IrAl (Pm-3m), I trapped at a vacancy of Al, I next to 8 Ir and 6 Al
functional: PBEsol on rescaled r²SCAN geometries
remark: not checked against measurements; the real crystal is probably full of vacancies, unlike this ideal one; the small cell strains the interstitial, raising its energy
interstitial I–vacancy binding energy without zero-point correction (positive = attractive): 7.40 eV
energy released when the vacancy captures an interstitial I atom (positive if exothermic, with r²SCAN zero-point correction): 7.42 eV

Ni₃Al (trinickel aluminide) (Pm3̄m, cubic), one I atom captured by the Al monovacancy, nearest neighbors of I: 12 Ni
functional: r²SCAN+rVV10 on rescaled r²SCAN geometries
remark: not checked against measurements; run without spin, though r2SCAN would give the crystal moments; the lowest interstitial has a host atom off its site, which may take a high barrier to reach; in the undisturbed crystal it would dissolve less, bind to vacancies much more strongly and perhaps move faster; the small cell strains the interstitial, raising its energy
interstitial I–vacancy binding energy without zero-point correction (positive = attractive): 6.71 eV
energy released when the vacancy captures an interstitial I atom (positive if exothermic, with r²SCAN zero-point correction): 6.72 eV